SnMg2SiN4 (space group Pm)
functional: PET-OMAD-S (machine-learned potential)
volume: 12 Å³ per atom

Sn2SiC (11-20) (space group R3m), d_slab = 3.8 Å
functional: GGA-PBE
ionization potential: 4.3 eV

4H-ZnS (11-20) (space group P63mc), d_slab = 5.7 Å
functional: r²SCAN
computed band gap: 3.2 eV
experiment: bulk ZnS (4H, P63mc): band gap = 3.85 eV

Al2PAs (space group R3m)
functional: GGA-PBEsol
static dielectric constant: 11